cobalt (P6₃/mmc, No. 194), cleavage along a (0001) plane doped with Ag at Co sites, 1 Ag per 4 primitive in-plane unit cells (planar density 4.78 × 10¹⁴ cm⁻²), electrically neutral cell, fracture plane between layers initially 1.98 Å apart; r2SCAN on rescaled PBEsol geometries (remark: the same calculation in PBEsol missed its lab check); change in relaxed ideal work of fracture per Ag atom (energy at the new surface minus that in the bulk, negative if embrittling): -1.33 eV; relative change in relaxed W_sep vs. the pure crystal: -23.0 %